DFT results

Hafnium on the tantalum site ($\mathrm{Hf_{Ta}}$) (site 3 of 3) in Ta$_{5}$W$_{4}$Mo in P4/mmm (1/20 substitution) was studied in r²SCAN, where its substitution energy equals 0.67 eV.